According to r²SCAN, hexagonal BaPt₂Cu₃ (space group #191) has a principal EFG component V_zz at the Pt site of -19.5 ×10²¹ V/m² and a η_Q(Pt) of 0.00.
According to r²SCAN, rhombohedral LaRuIr₂Ga₄ (space group #166) has a principal EFG component V_zz at the Ir site of -1.23 ×10²¹ V/m², a η_Q(Ir) of 0.00, an unsigned quadrupole coupling constant (QCC) of Ir of 24.3 MHz and a maximum iridium nuclear quadrupole resonance (NQR) frequency of 12.2 MHz.
At the r²SCAN level, tetragonal Pd₂PtGa (space group #127) shows a principal EFG component V_zz at the Pt site of -11.8 ×10²¹ V/m² and a η_Q(Pt) of 0.00.
At the r²SCAN level, orthorhombic Ag₆Au₂Sb (space group #71) shows a principal EFG component V_zz at the Au site of 2.86 ×10²¹ V/m², a η_Q(Au) of 0.22, an unsigned quadrupole coupling constant (QCC) of Au of 37.9 MHz and a maximum gold nuclear quadrupole resonance (NQR) frequency of 19.1 MHz.
According to r²SCAN, Eu2RhIrSn4 (space group Amm2) has a principal EFG component V_zz at the Ir site of -11.1 ×10²¹ V/m², a η_Q(Ir) of 0.58, an unsigned quadrupole coupling constant (QCC) of Ir of 218 MHz and a maximum iridium nuclear quadrupole resonance (NQR) frequency of 115 MHz.
At the r²SCAN level, MgPt2AuO6 (space group Cmmm) shows a principal EFG component V_zz at the Au site of 33.0 ×10²¹ V/m² and a η_Q(Au) of 0.26.
At the r²SCAN level, monoclinic KTlOs₂O₈ (space group #12) shows a principal EFG component V_zz at the Os site of -16.2 ×10²¹ V/m², a η_Q(Os) of 0.40, an unsigned quadrupole coupling constant (QCC) of Os of 337 MHz and a maximum osmium nuclear quadrupole resonance (NQR) frequency of 173 MHz.
At the r²SCAN level, orthorhombic Ca₃PtCu (space group #59) shows a principal EFG component V_zz at the Pt site of 13.4 ×10²¹ V/m² and a η_Q(Pt) of 0.35.
At the r²SCAN level, Nb2PtBe2 (space group P4/mbm) shows a principal EFG component V_zz at the Pt site of 7.11 ×10²¹ V/m² and a η_Q(Pt) of 0.00.
According to r2SCAN+rVV10, triclinic Na₂HgPdCl₆ (space group #1) has a principal EFG component V_zz at the Hg site of -45.0 ×10²¹ V/m², a η_Q(Hg) of 0.11, an unsigned quadrupole coupling constant (QCC) of Hg of 421 MHz and a maximum mercury nuclear quadrupole resonance (NQR) frequency of 211 MHz.
According to r²SCAN, tetragonal CaYPt₂ (space group #123) has a principal EFG component V_zz at the Pt site of -1.62 ×10²¹ V/m² and a η_Q(Pt) of 0.00.
According to r²SCAN, hexagonal Ta₄AuZnC₂ (space group #187) has a principal EFG component V_zz at the C site of 0.14 ×10²¹ V/m².
According to r²SCAN, monoclinic PtAg₂Au₆ (space group #12) has a principal EFG component V_zz at the Pt site of -0.87 ×10²¹ V/m² and a η_Q(Pt) of 0.78.
At the r²SCAN level, Ni4AuAl5 (space group P4/mmm) shows a principal EFG component V_zz at the Au site of 4.00 ×10²¹ V/m², a η_Q(Au) of 0.00, an unsigned quadrupole coupling constant (QCC) of Au of 52.9 MHz and a maximum gold nuclear quadrupole resonance (NQR) frequency of 26.4 MHz.
At the r²SCAN level, monoclinic MgPd₆Au₂ (space group #12) shows a principal EFG component V_zz at the Au site of -6.07 ×10²¹ V/m² and a η_Q(Au) of 0.04.
At the r2SCAN+rVV10 level, monoclinic Ba₆RhAu (space group #12) shows a principal EFG component V_zz at the Au site of 5.33 ×10²¹ V/m², a η_Q(Au) of 0.21, an unsigned quadrupole coupling constant (QCC) of Au of 70.5 MHz and a maximum gold nuclear quadrupole resonance (NQR) frequency of 35.5 MHz.
According to r²SCAN, hexagonal SrPt₃In₃ (space group #176) has a principal EFG component V_zz at the Pt site of 29.0 ×10²¹ V/m² and a η_Q(Pt) of 0.09.
At the r²SCAN level, CaLaAl (space group C2/m) shows a principal EFG component V_zz at the Ca site of -1.31 ×10²¹ V/m², a η_Q(Ca) of 0.88, an unsigned quadrupole coupling constant (QCC) of Ca of 1.30 MHz, a maximum calcium nuclear quadrupole resonance (NQR) frequency of 0.255 MHz, a principal EFG component V_zz at the La site of 11.8 ×10²¹ V/m² and a η_Q(La) of 0.02.
According to r²SCAN, AuTiS2 (space group P63/mmc) has a principal EFG component V_zz at the Au site of -43.1 ×10²¹ V/m², a η_Q(Au) of 0.00, an unsigned quadrupole coupling constant (QCC) of Au of 571 MHz and a maximum gold nuclear quadrupole resonance (NQR) frequency of 285 MHz.
According to r2SCAN+U, Ca2FeIrO6 (space group C2/m) has a principal EFG component V_zz at the Ir site of -3.98 ×10²¹ V/m², a η_Q(Ir) of 0.39, an unsigned quadrupole coupling constant (QCC) of Ir of 78.5 MHz and a maximum iridium nuclear quadrupole resonance (NQR) frequency of 40.2 MHz.
At the r²SCAN level, tetragonal Ca₂IrZn₃Ge₄ (space group #115) shows a principal EFG component V_zz at the Ir site of -10.0 ×10²¹ V/m² and a η_Q(Ir) of 0.00.
At the r²SCAN level, tetragonal Ce₂Pt₂In (space group #127) shows a principal EFG component V_zz at the Pt site of 31.6 ×10²¹ V/m² and a η_Q(Pt) of 0.47.
At the r²SCAN level, orthorhombic Ni₂PtAu (space group #47) shows a principal EFG component V_zz at the Au site of 11.5 ×10²¹ V/m², a η_Q(Au) of 0.89, an unsigned quadrupole coupling constant (QCC) of Au of 152 MHz and a maximum gold nuclear quadrupole resonance (NQR) frequency of 85.5 MHz.
At the r²SCAN level, Y2PtAu (space group Pmc21) shows a principal EFG component V_zz at the Pt site of -17.3 ×10²¹ V/m², a η_Q(Pt) of 0.70, a principal EFG component V_zz at the Au site of -18.7 ×10²¹ V/m², a η_Q(Au) of 0.92, an unsigned quadrupole coupling constant (QCC) of Au of 247 MHz and a maximum gold nuclear quadrupole resonance (NQR) frequency of 140 MHz.
According to r²SCAN, trigonal Ca₃Au₂Zn₂As₄ (space group #164) has a principal EFG component V_zz at the Au site of 45.9 ×10²¹ V/m², a η_Q(Au) of 0.00, an unsigned quadrupole coupling constant (QCC) of Au of 608 MHz and a maximum gold nuclear quadrupole resonance (NQR) frequency of 304 MHz.
At the r²SCAN level, tetragonal Mg₂RhPt (space group #123) shows a principal EFG component V_zz at the Pt site of -8.97 ×10²¹ V/m² and a η_Q(Pt) of 0.00.
At the r²SCAN level, tetragonal CrIrPt₂ (space group #123) shows a principal EFG component V_zz at the Ir site of -3.59 ×10²¹ V/m² and a η_Q(Ir) of 0.00.
According to r2SCAN+rVV10, monoclinic RbPbHgBr₅ (space group #15) has a principal EFG component V_zz at the Hg site of -10.9 ×10²¹ V/m², a η_Q(Hg) of 0.33, an unsigned quadrupole coupling constant (QCC) of Hg of 102 MHz and a maximum mercury nuclear quadrupole resonance (NQR) frequency of 51.8 MHz.
At the r²SCAN level, monoclinic Zr₂PtGa (space group #11) shows a principal EFG component V_zz at the Pt site of 18.7 ×10²¹ V/m² and a η_Q(Pt) of 0.26.
According to r²SCAN, monoclinic NiPt₈Au₂ (space group #12) has a principal EFG component V_zz at the Au site of -2.39 ×10²¹ V/m² and a η_Q(Au) of 0.71.
At the r²SCAN level, orthorhombic LuCoIr₂B₂ (space group #65) shows a principal EFG component V_zz at the B site of -0.36 ×10²¹ V/m², an unsigned quadrupole coupling constant (QCC) of B of 0.350 MHz and a maximum boron nuclear quadrupole resonance (NQR) frequency of 0.176 MHz.
At the r²SCAN level, tetragonal Co₅Ni₄Pt₄ (space group #87) shows a principal EFG component V_zz at the Pt site of 4.63 ×10²¹ V/m² and a η_Q(Pt) of 0.28.